DFT results

r²SCAN+D3(BJ) run on sphalerite zinc telluride, Nb on the Zn site, on 1 of 16 sublattice sites finished: net μ_spin per cell = 3 μ_B, maximum atom-resolved spin moment = 1.961 μ_B
PET-OMat-S (machine-learned potential) run on WCr2 in No. 139, (001) surface, film 13.2 angstroms in thickness finished: surface formation energy = 3.1 J m-2
r2SCAN meta-GGA run on CrMnRuSb in No. 216, neutral Cr vacancy, 32-atom supercell finished: density of states within about 0.4 eV of the Fermi energy = 0.357 states/eV per atom, spin polarization ratio near the Fermi energy = 77.53 %, net μ_spin per cell = 58.05 μ_B, maximum atom-resolved spin moment = 4.112 μ_B
r²SCAN+rVV10 run on VHfTaC3 in I4mm, (100) surface, 4.7 Å film finished: density of states within about 0.2 eV of the Fermi energy = 0.482 states/eV per atom
r2SCAN meta-GGA run on lanthanum monosilicide, slab cut parallel to the (001) plane, thickness ≈ 12 Å finished: density of states within about 0.2 eV of the Fermi energy = 0.805 states/eV per atom
r2SCAN meta-GGA run on Sc10Sb3Te3 in No. 189, Bi on the Sc site (next to 3 Sb, 2 Sc and 3 Te), on 1 of 20 sublattice sites finished: substitutional energy = 2.1 eV
vdW-DF3-opt1 run on BaZrN2, slab cut parallel to the (100) plane, ca. 10 Å thick, outermost barium exchanged for strontium finished: E_vac − E_CBM = 2.0 eV
WC run on Cs2Li3At5 in No. 12, (010) surface, film 9.6 angstroms in thickness (remark: doubtful: it includes the strain energy of another functional's geometry) finished: surface formation energy = 0.1 J m-2
PBEsol+D3(BJ) run on Cd3HgS4 in No. 6, Ga on the Hg site, on 1 of 4 sublattice sites finished: computed largest spacing between adjacent energy levels near the Fermi level = 0.807 eV, computed energy of the lowest unoccupied state relative to the highest occupied state = 0.000 eV
HISS run on Cu3Nb2O8 in P-1, Ta substituting for Cu (site 1 of 2), 1 in 6 (remark: not the ground state) finished: computed energy of the lowest unoccupied state relative to the highest occupied state = 1.503 eV, net μ_spin per cell = 2 μ_B, maximum atom-resolved spin moment = 0.784 μ_B
PET-OMAD-S (machine-learned potential) run on Ca2Pt7GaSi3 in No. 119, Bi on the Si site (5-fold site), on 1 of 6 sublattice sites finished: substitutional energy = 2.6 eV
r2SCAN meta-GGA run on NbTa3C2 in No. 12 finished: computed bandgap energy = 0.0 eV